Calculated properties

Within r2SCAN, Au$_2$Cs$_2$SeTe (space group Amm2) (1/1 SL) is found to have a cell volume per atom of 40.1 Å^3/atom.
Within LDA, LiHg2InSe2S2 (space group C2) (1 + 1 superlattice) (remark: doubtful: it includes the strain energy of another functional's geometry) is found to have an enthalpy of formation of -0.56 eV atom⁻¹.
Within r2SCAN, Sr2Fe2BiAsN (space group Cm) (1 + 1 superlattice) (remark: not the ground state; doubtful) is found to have a polycrystalline transverse sound velocity of 2.208 km/s and a Debye temperature from elastic constants of 267.8 K.
Al$_3$MoRh$_2$ (space group P4/mmm) was studied in r2SCAN, where its spin polarization P close to the Fermi level equals 21.45 % and its largest local spin magnetic moment μ$_{spin}$ equals 0.495 Bohr magnetons.